Calculated properties

| crystal | case | functional | remark | result |
|---|---|---|---|---|
| breaking of the Sc-N bond in a cluster model of ScN, ScCl2(H2O)-NHSc(OH)2(H2O), on reaction with HF2⁻ in the aqueous phase | 3 further explicit waters, etchant at 1 mol/L, a path on which the metal first binds the new group | r2SCAN-D4/SMD//B3LYP-D4 | this method missed its lab check; rough, as its top isn't a saddle; the metal has fewer neighbors than in many solids, so may react far more easily than its film; the metal may hold too few waters; ωB97M-V's barriers on metals are below measured ones; forms with a further bridge, which can be much lower, were left out | Gibbs free energy barrier at 25 °C (largest rise from the reactants or any preceding minimum) 51.0 kJ mol⁻¹; log10 k (Eyring, per bond, k in s⁻¹, 25 °C, 1 M etchant) 3.9 |
| aqueous reaction of Br2 with GeH2(GeH3)-GeH3 (a model cluster for germanium) that oxidizes the Ge–Ge bond | 3 further explicit waters, etchant at 1 mol/L, one-step oxidation | ωB97M-V/C-PCM//B3LYP-D4 | this method missed its lab check; ωB97M-V's barriers for Ge and SiGe are far above those from measured etch rates | Gibbs free energy barrier at 25 °C (largest rise from the reactants or any preceding minimum) 130.5 kJ mol⁻¹; log10 k (Eyring, per bond, k in s⁻¹, 25 °C, 1 M etchant) -10.1 |
| the aqueous cleavage of the Si-Si bond of Si(OH)3-Si(SiH3)3 (a cluster model of silicon) by OH⁻ | 3 further explicit waters, etchant at 1 mol/L, associative path | ωB97M-V/C-PCM//B3LYP-D4 | this method missed its lab check | Gibbs free energy barrier at 25 °C (largest rise from the reactants or any preceding minimum) 50.2 kJ mol⁻¹; log10 k (Eyring, per bond, k in s⁻¹, 25 °C, 1 M etchant) 4.0 |
| Si–N bond cleavage by aqueous H2PO4⁻ in the silicon nitride cluster model Si(NH2)2(OH)-NH2 | 3 further explicit waters, etchant at 1 mol/L, associative path | ωB97M-V/C-PCM//B3LYP-D4 | this method missed its lab check; ωB97M-V's Si-N barriers are far below those from measured etch rates | Gibbs free energy barrier at 25 °C (largest rise from the reactants or any preceding minimum) 38.0 kJ mol⁻¹; log10 k (Eyring, per bond, k in s⁻¹, 25 °C, 1 M etchant) 6.1 |
| acidic Ge–Se hydrolysis (cluster: GeH2(OH)-SeGeH3, model for: GeSe, etchant: aq. H3O⁺) | 3 further explicit waters, etchant at 1 mol/L, associative path | ωB97M-V/SMD//B3LYP-D4 | this method missed its lab check; probably too high, as the hydronium must stay beside the bond | Gibbs free energy barrier at 25 °C (largest rise from the reactants or any preceding minimum) 99.7 kJ mol⁻¹; log10 k (Eyring, per bond, k in s⁻¹, 25 °C, 1 M etchant) -4.7; log_10 of the per-bond second-order Eyring rate constant (M⁻¹ s⁻¹) at 25 °C in the dilute limit -4.7 |
| Ge–H oxidation reaction between the germanium model cluster GeH2(GeH3)-H and H2SO5 in water | 3 further explicit waters, etchant at 1 mol/L, its parts already together, one-step oxidation | ωB97M-V/SMD//B3LYP-D4 | this method missed its lab check; B3LYP-D4 and ωB97M-V disagree, so the saddle may be misplaced; probably too high, as this functional overestimates saddles with a long O-O bond; ωB97M-V's barriers for Ge and SiGe are far above those from measured etch rates | Gibbs free energy barrier at 25 °C (largest rise from the reactants or any preceding minimum) 125.2 kJ mol⁻¹; log10 k (Eyring, per bond, k in s⁻¹, 25 °C, 1 M preassociated etchant) -9.1 |
| In-P bond breaking by H2SO4(aq) in InP modeled as an In(OH)2(H2O)-PH2 cluster | 3 further explicit waters, etchant at 1 mol/L, its parts already together, a path on which the metal first binds the new group | PBE0-D3(BJ)/SMD//B3LYP-D4 | this method missed its lab check; the metal has fewer neighbors than in many solids, so may react far more easily than its film; the metal may hold too few waters; ωB97M-V's barriers on metals are below measured ones | overall free-energy barrier ΔG‡ (25 °C, largest climb from the reactants or any earlier minimum, even an off-pathway one) 72.8 kJ mol⁻¹; log10 k (Eyring, per bond, k in s⁻¹, 25 °C, 1 M preassociated etchant) 0.0 |
| aqueous cleavage of the Si-O bond of SiF-O at a corner of the prism Si6O9, on the edge between its two triangles, whose other corners bear H (a cluster model of SiO2) by acid hydrolysis with H3O⁺ | 3 further explicit waters, etchant at 1 mol/L, associative path | PBE0-D3(BJ)/SMD//B3LYP-D4 | this method missed its lab check; a structure keeps a stray imaginary mode; probably too high, as the hydronium must stay beside the bond | Gibbs free energy barrier at 25 °C (largest rise from the reactants or any preceding minimum) 110.6 kJ mol⁻¹; log10 k (Eyring, per bond, k in s⁻¹, 25 °C, 1 M etchant) -6.6 |
| wet chemical oxidation of the Si-Si bond in silicon (cluster model SiH(SiH3)2-SiH3) by aqueous HO2⁻ | no further explicit waters, etchant at 1 mol/L, an alternative to the lowest path found, multistep oxidation | DLPNO-CCSD(T)/CBS//B3LYP-D4 plus ωB97M-V/SMD solvation | this method missed its lab check; rough, as a constrained structure stands in for a saddle; with so few waters the barrier may be far off | Gibbs free energy barrier at 25 °C (largest rise from the reactants or any preceding minimum) 32.2 kJ mol⁻¹ |
| the aqueous cleavage of the Sn-O bond of Sn(OH)2F-OSn(OH)3 (a cluster model of SnO2) by HF2⁻ | 3 further explicit waters, etchant at 1 mol/L, a path on which the metal first binds the new group | ωB97M-V/SMD//B3LYP-D4 | this method missed its lab check; the metal has fewer neighbors than in many solids, so may react far more easily than its film; the metal may hold too few waters; ωB97M-V's barriers on metals are below measured ones; forms with a further bridge, which can be much lower, were left out | Gibbs free energy barrier at 25 °C (largest rise from the reactants or any preceding minimum) 77.5 kJ mol⁻¹; log10 k (Eyring, per bond, k in s⁻¹, 25 °C, 1 M etchant) -0.8 |
| Si–O bond-breaking reaction of HF with the aluminum silicate cluster Si(OH)3-OAl(OH)2(H2O) in water | 3 further explicit waters, etchant at 1 mol/L, associative path | r2SCAN-D4/SMD//B3LYP-D4 | this method missed its lab check; the metal has fewer neighbors than in many solids, so may react far more easily than its film; the metal may hold too few waters; forms with a further bridge, which can be much lower, were left out | Gibbs free energy barrier at 25 °C (largest rise from the reactants or any preceding minimum) 41.4 kJ mol⁻¹; log10 k (Eyring, per bond, k in s⁻¹, 25 °C, 1 M etchant) 5.5 |
| the aqueous cleavage of the Si-N bond of Si(NH2)3-N(SiH3)2 (a cluster model of silicon nitride) by HF with H3PO4 | 3 further explicit waters, etchant at 1 mol/L, its parts already together, a second alternative to the lowest path found, associative path | PBE0-D3(BJ)/SMD//B3LYP-D4 | this method missed its lab check; rough, as a constrained structure stands in for a saddle; ωB97M-V's Si-N barriers are far below those from measured etch rates | Gibbs free energy barrier at 25 °C (largest rise from the reactants or any preceding minimum) 112.7 kJ mol⁻¹ |
| the aqueous cleavage of the Zr-O bond of Zr(OH)F2-OZr(OH)3 (a cluster model of ZrO2) by H2O2 (keeping its O-O bond) | 3 further explicit waters, etchant at 1 mol/L, an alternative to the lowest path found, a path on which the metal first binds the new group | LC-ωPBE-D3(BJ)/SMD//B3LYP-D4 | this method missed its lab check; the metal has fewer neighbors than in many solids, so may react far more easily than its film; the metal may hold too few waters; ωB97M-V's barriers on metals are below measured ones; forms with a further bridge, which can be much lower, were left out | Gibbs free energy barrier at 25 °C (largest rise from the reactants or any preceding minimum) 69.3 kJ mol⁻¹ |
| cleavage by HF2⁻ with NH4⁺ of the Si–O bond of Si(NH2)3–OSiH3, a silicon oxynitride cluster, in aqueous medium | 3 further explicit waters, etchant at 1 mol/L, its parts already together, associative path | PBE0-D3(BJ)/SMD//B3LYP-D4 | this method missed its lab check; probably overstates the barrier, as another protonated group would leave first | overall free-energy barrier ΔG‡ (25 °C, largest climb from the reactants or any earlier minimum, even an off-pathway one) 93.9 kJ mol⁻¹; log10 k (Eyring, per bond, k in s⁻¹, 25 °C, 1 M preassociated etchant) -3.7 |
| cleavage of the B–O bond in the borosilicate glass model cluster B(OH)2-OSi(OH)3 by aqueous HF | 1 further explicit water, etchant at 1 mol/L, an alternative to the lowest path found, associative path | ωB97M-V/SMD//B3LYP-D4 | this method missed its lab check | Gibbs free energy barrier at 25 °C (largest rise from the reactants or any preceding minimum) 70.0 kJ mol⁻¹ |
| the aqueous cleavage of the Mo-N bond of MoO2(OH)-NHMoO2OH (a cluster model of the oxidised surface of a nitride of Mo) by H3PO4 | 3 further explicit waters, etchant at 1 mol/L, a path on which the metal first binds the new group | r2SCAN-D4/SMD//B3LYP-D4 | this method missed its lab check; rough, as its top isn't a saddle; the metal has fewer neighbors than in many solids, so may react far more easily than its film; the metal may hold too few waters; ωB97M-V's barriers on metals are below measured ones; forms with a further bridge, which can be much lower, were left out | Gibbs free energy barrier at 25 °C (largest rise from the reactants or any preceding minimum) 20.6 kJ mol⁻¹; log10 k (Eyring, per bond, k in s⁻¹, 25 °C, 1 M etchant) 9.2 |
| aqueous Sc(OH)F(H2O)-OSc(OH)2(H2O) + F⁻ reaction (Sc–O cleavage, Sc2O3 cluster model) | 3 further explicit waters, etchant at 1 mol/L, an alternative to the lowest path found, a path on which the metal first binds the new group | r2SCAN-D4/SMD//B3LYP-D4 | this method missed its lab check; the metal has fewer neighbors than in many solids, so may react far more easily than its film; the metal may hold too few waters; ωB97M-V's barriers on metals are below measured ones; forms with a further bridge, which can be much lower, were left out | Gibbs free energy barrier at 25 °C (largest rise from the reactants or any preceding minimum) 34.4 kJ mol⁻¹ |
| oxidation of the Si-H linkage of cluster SiH2(NH2)-H (H-rich nitride/polysilazane model) by H2O2 in H2O | 3 further explicit waters, etchant at 1 mol/L, multistep oxidation | PBE0-D3(BJ)/SMD//B3LYP-D4 | this method missed its lab check; probably overstates the barrier, as another protonated group would leave first | Gibbs free energy barrier at 25 °C (largest rise from the reactants or any preceding minimum) 77.3 kJ mol⁻¹; log10 k (Eyring, per bond, k in s⁻¹, 25 °C, 1 M etchant) -0.8 |
| OH⁻-induced Si–Si cleavage of SiF3-Si(OH)3 in water (cluster model for Si) | 3 further explicit waters, etchant at 1 mol/L, associative path | ωB97M-V/SMD//B3LYP-D4 | this method missed its lab check | Gibbs free energy barrier at 25 °C (largest rise from the reactants or any preceding minimum) 88.3 kJ mol⁻¹; log10 k (Eyring, per bond, k in s⁻¹, 25 °C, 1 M etchant) -2.7 |
| NH3-aided aqueous reaction of water with the SiO2 model cluster Si(OH)F2-OSi(OH)3 that breaks the Si–O bond | 3 further explicit waters, etchant at 1 mol/L, associative path | ωB97M-V/C-PCM//B3LYP-D4 | this method missed its lab check | Gibbs free energy barrier at 25 °C (largest rise from the reactants or any preceding minimum) 54.7 kJ mol⁻¹; log10 k (Eyring, per bond, k in s⁻¹, 25 °C, 1 M etchant) 3.2 |
| Si-N bond breaking by H3PO4 + H3O⁺ (aqueous, SiO_xN_y cluster model Si(OSiH3)2(NH2)-NHSiH3) | 3 further explicit waters, etchant at 1 mol/L, its parts already together, associative path | PBE0-D3(BJ)/SMD//B3LYP-D4 | this method missed its lab check; probably overstates the barrier, as another protonated group would leave first; ωB97M-V's Si-N barriers are far below those from measured etch rates | Gibbs free energy barrier at 25 °C (largest rise from the reactants or any preceding minimum) 22.0 kJ mol⁻¹; log10 k (Eyring, per bond, k in s⁻¹, 25 °C, 1 M preassociated etchant) 8.9 |
| aqueous Si(OH)F2-GeH3 + F⁻ reaction (Si–Ge cleavage, SiGe cluster model) | 3 further explicit waters, etchant at 1 mol/L, associative path | DLPNO-CCSD(T)/CBS//B3LYP-D4 plus ωB97M-V/SMD solvation | this method missed its lab check; ωB97M-V's barriers for Ge and SiGe are far above those from measured etch rates | Gibbs free energy barrier at 25 °C (largest rise from the reactants or any preceding minimum) 47.2 kJ mol⁻¹; log10 k (Eyring, per bond, k in s⁻¹, 25 °C, 1 M etchant) 4.5 |
| the aqueous cleavage of the Si-Sn bond of SiH2(OH)-SnH3 (a cluster model of SiGeSn) by F⁻ | 3 further explicit waters, etchant at 1 mol/L, associative path | PBE0-D3(BJ)/SMD//B3LYP-D4 | this method missed its lab check; rough, as its top isn't a saddle | Gibbs free energy barrier at 25 °C (largest rise from the reactants or any preceding minimum) 40.1 kJ mol⁻¹; log10 k (Eyring, per bond, k in s⁻¹, 25 °C, 1 M etchant) 5.8 |
| aqueous cleavage of the Ge-Ge bond of GeH2-Ge on an edge of a ten-atom cage cut from germanium and capped with H, as on a (100) face (a cluster model of germanium) by HF2⁻ | 3 further explicit waters, etchant at 1 mol/L, direct path with no adduct | ωB97M-V/SMD//B3LYP-D4 | this method missed its lab check; rough, as its top isn't a saddle; ωB97M-V's barriers for Ge and SiGe are far above those from measured etch rates | Gibbs free energy barrier at 25 °C (largest rise from the reactants or any preceding minimum) 139.0 kJ mol⁻¹; log10 k (Eyring, per bond, k in s⁻¹, 25 °C, 1 M etchant) -11.6; log_10 of the per-bond second-order Eyring rate constant (M⁻¹ s⁻¹) at 25 °C in the dilute limit -11.6 |